Calculated properties

compound & system & theory & remark & isotropic ¹⁷O hyperfine coupling [MHz] & principal ¹⁷O hyperfine value (smallest in size) [MHz] & principal ¹⁷O hyperfine value (middle in size) [MHz] & principal ¹⁷O hyperfine value (largest in size) [MHz] \\
\hline
amorphous In-Ga-Zn-O (In:Ga:Zn = 5:1:3) & O atom (neighbours Ga at 1.79 Å (which has 3 O), In at 2.04 Å (4 O), Zn at 2.09 Å (3 O); 1.66 Å from the defect) at an O vacancy holding one H (charge 0; as H on metal; the missing O was bonded to 1 Ga and 2 Zn; nearest metals Zn at 1.6 Å, Zn at 2.0 Å, Ga at 2.3 Å, In at 3.1 Å and Ga at 3.4 Å) & HSE06 on r2SCAN geometries & not checked against measurements; a learned potential made the glass; it may ionize in a larger cell; this form is never the stable one in HSE06 & -64.2 & -50.8 & -52.2 & -89.7 \\
amorphous In-Ga-Zn-O (In:Ga:Zn = 1:4:1) & O atom (neighbours Ga at 1.85 Å (which has 4 O), Ga at 1.90 Å (3 O), In at 2.14 Å (6 O); 2.48 Å from the defect) at an O vacancy with one H 2.3 Å away (charge 0; as H on metal; the missing O was bonded to 1 In and 2 Ga; the metals nearest to the vacant site are Ga at 1.7 Å, Ga at 2.0 Å, In at 2.2 Å, Zn at 3.1 Å and Ga at 3.2 Å) & DFT (r2SCAN) & not checked against measurements; a learned potential made the glass; this form is never the stable one in HSE06 & -30.9 & -22.9 & -23.0 & -46.7 \\
amorphous In-Ga-Zn-O (In:Ga:Zn = 3:1:1) & O atom (neighbours Ga at 1.96 Å (which has 3 O), In at 2.15 Å (4 O), In at 2.23 Å (5 O), In at 2.35 Å (6 O); 2.56 Å from the defect) at an O vacancy with one H 2.4 Å away (charge 0; as H on metal; the missing O was bonded to 3 In and 1 Ga; the metals nearest to the vacant site are Ga at 1.6 Å, In at 2.3 Å, In at 2.5 Å, In at 3.6 Å and Ga at 3.8 Å) & LAK on r2SCAN geometries & not checked against measurements; a learned potential made the glass; it may ionize in a larger cell; this form is never the stable one in HSE06 & -120 & -109 & -109 & -143 \\
InGaZnO4 in a low-density amorphous state at 5.53 g/cm³ & O atom (neighbours Zn at 1.94 Å (which has 4 O), Zn at 1.97 Å (2 O), Ga at 1.97 Å (4 O), In at 2.15 Å (5 O); 3.28 Å from the defect) at an O vacancy holding one H (charge 0; as H on metal; the missing O was bonded to 1 In and 2 Zn; nearest metals Zn at 1.5 Å, Zn at 2.2 Å, In at 2.3 Å, Ga at 3.0 Å and Zn at 3.4 Å) & HSE06 on r2SCAN geometries & not checked against measurements; a learned potential made the glass; it may ionize in a larger cell; this form is never the stable one in HSE06 & -31.5 & -24.9 & -25.1 & -44.5 \\
amorphous In-Ga-Zn-O (In:Ga:Zn = 1:1:2) & O atom (neighbours Zn at 1.98 Å (which has 4 O), Zn at 2.01 Å (2 O), In at 2.19 Å (6 O), In at 2.26 Å (5 O); 2.77 Å from the defect) at an O vacancy with one H 2.1 Å away (charge 0; as H on metal; the missing O was bonded to 1 In, 1 Ga and 2 Zn; the metals nearest to the vacant site are Zn at 1.6 Å, Zn at 1.9 Å, In at 2.2 Å, Ga at 3.0 Å and Ga at 3.5 Å) & DFT (r2SCAN) & not checked against measurements; a learned potential made the glass; it may ionize in a larger cell; this form is never the stable one in HSE06 & -26.9 & -19.8 & -20.0 & -40.9 \\
amorphous In-Ga-Zn-O (In:Ga:Zn = 1:2:1) & O atom (neighbours Ga at 1.85 Å (which has 4 O), Ga at 2.03 Å (5 O), In at 2.21 Å (4 O); 3.55 Å from the defect) at an O vacancy with one H 3.4 Å away (charge 0; as H on metal; the missing O was bonded to 1 In, 2 Ga and 1 Zn; the metals nearest to the vacant site are In at 1.8 Å, Zn at 2.0 Å, Ga at 2.5 Å, Ga at 3.2 Å and Ga at 3.3 Å) & DFT (r2SCAN) & not checked against measurements; a learned potential made the glass; this form is never the stable one in HSE06 & -31.9 & -21.1 & -21.2 & -53.5 \\
Ga-Zn-O in the amorphous phase (Ga:Zn at. ratio 1:1) & O atom (neighbours Ga at 1.84 Å (which has 3 O), Ga at 1.84 Å (4 O), Zn at 2.03 Å (4 O); 3.35 Å from the defect) at an O vacancy holding one H (charge 0; as H on metal; the missing O was bonded to 3 Ga; nearest metals Ga at 1.6 Å, Ga at 2.0 Å, Ga at 2.1 Å, Zn at 3.2 Å and Zn at 3.3 Å) & HSE06 on r2SCAN geometries & not checked against measurements; a learned potential made the glass; it may ionize in a larger cell; this form is never the stable one in HSE06 & -67.4 & -55.8 & -55.9 & -90.5 \\
amorphous In-Ga oxide (In:Ga = 1:5) & O atom (neighbours Ga at 1.80 Å (which has 4 O), Ga at 1.98 Å (5 O), In at 2.19 Å (4 O); 2.37 Å from the defect) at an O vacancy with one H 2.8 Å away (charge 0; as H on metal; the missing O was bonded to 1 In and 2 Ga; the metals nearest to the vacant site are Ga at 2.1 Å, In at 2.2 Å, Ga at 2.6 Å, In at 2.8 Å and Ga at 3.2 Å) & LAK on r2SCAN geometries & not checked against measurements; a learned potential made the glass; this form is never the stable one in HSE06 & -40.8 & -28.9 & -29.4 & -64.1 \\
amorphous In-Ga-Zn oxide (In:Ga:Zn = 5:1:6) & O atom (neighbours Zn at 1.95 Å (which has 4 O), Zn at 2.07 Å (3 O), In at 2.24 Å (5 O), In at 2.30 Å (6 O); 2.66 Å from the defect) at an O vacancy with one H 2.7 Å away (charge 0; as H on metal; the missing O was bonded to 1 In and 3 Zn; the metals nearest to the vacant site are Zn at 1.9 Å, Zn at 2.0 Å, In at 2.2 Å, Zn at 2.2 Å and Zn at 3.1 Å) & HSE06 on r2SCAN geometries & not checked against measurements; a learned potential made the glass; it may ionize in a larger cell; this form is never the stable one in HSE06 & -45.4 & -39.8 & -40.1 & -56.2 \\
amorphous In-Ga-Zn oxide (In:Ga:Zn = 4:2:3) & O atom (neighbours In at 2.07 Å (which has 5 O), In at 2.11 Å (6 O), In at 2.11 Å (4 O); 3.25 Å from the defect) at an O vacancy holding one H (charge 0; as H on metal; the missing O was bonded to 3 In; nearest metals In at 2.0 Å, In at 2.0 Å, In at 2.3 Å, Zn at 2.8 Å and Zn at 3.0 Å) & LAK on r2SCAN geometries & not checked against measurements; a learned potential made the glass; it may ionize in a larger cell; this form is never the stable one in HSE06 & -58.6 & -50.5 & -50.6 & -74.6 \\